Cu2SnSSe2 (110) surface (space group Cmc21), 11.8 Å film
functional: r²SCAN+D3(BJ)-ATM
γ_surf: 0.51 J/m2